When an isolated system of one neutral nitrogen atom and one neutral potassium atom (lowest-energy state found, with respect to the isolated atoms) is calculated with scalar-relativistic CCSD(T) (remark: not checked against measurements), the interatomic potential energy U(r) at r = 0.1 Å is 9894.1 eV, the interatomic potential energy U(r) at r = 0.125 Å is 6957.0 eV, the interatomic potential energy U(r) at r = 0.15 Å is 5145.8 eV, the interatomic potential energy U(r) at r = 0.2 Å is 3065.7 eV, the interatomic potential energy U(r) at r = 0.25 Å is 1942.0 eV and the interatomic potential energy U(r) at r = 0.3 Å is 1288.9 eV.
When an adlayer of atomic Br on Si-terminated HfSi(210) (axes b < c < a) (1.07 nm² cell) is calculated with rev-vdW-DF2 (remark: not checked against measurements; at best metastable in rev-vdW-DF2; may be far too high, as forms that rebuild the surface were set aside), the average formation energy per adsorbed species at 11.2 per square nanometre, relative to Br₂ in the gas phase is -1.23 eV.